a (10-11)-oriented MgZn2N2 surface in P-3m1 (thickness t = 7.7 Å) was studied in DFT-HSE06, where its computed Eg (direct) equals 1.440 eV.